Compound & Symmetry & System & lab value & Method & Remark & Result \\
\hline
NaCdP & P6̄m2 & - & - & PBEsol & - & E_f -0.2 eV per atom \\
beta-cristobalite SiO₂ & I4̄2d & +2.4% shear strain between [110] and [001] & - & PET-OMat-S (machine-learned potential) & - & strain energy per atom 0.970 meV per atom; shear stress 0.781 GPa \\
AgHg₂InSe₃S & Cm & - & - & HSE06 & - & E_f -0.4 eV per atom \\
HfTi₂S₆ & P3̄1m & - & - & LDA & - & calculated smallest direct gap 0.678 eV \\
In₄Al₃As₂Sb₅ & R3m & - & - & r2SCAN & - & a-axis length 4.426 Å; unit-cell parameter c 76.10 Å; crystal density 5.012 g/cc; ⟨dNN⟩ 2.668 Å \\
ScAgZn2 & Fm-3m & - & - & PBEsol & without LO-TO splitting & highest optical phonon frequency at Γ 251 cm⁻¹ \\
MgBi2O6 & C2/m & - & MgBi2O6 (P42/mnm): band gap = 1.8 eV (approximate, n-type conducting) & optB88-vdW & - & calculated bandgap 0.0 eV \\
BiSbAs2 & R3m & +0.5% uniaxial strain along [1-100] & - & LDA & - & DOS within ~0.2 eV of EF 0.206 states/eV per atom; average Fermi velocity 5.364 10⁵ m/s; strain energy per atom 0.141 meV per atom; tension-positive uniaxial stress 0.372 GPa \\